1. monoclinic NiPdGe2 (space group P2_1/m), biaxial ε∥ = +1%, (001) plane: LAK electronic density of states near the Fermi level (within about 0.2 eV) 0.328 states/eV per atom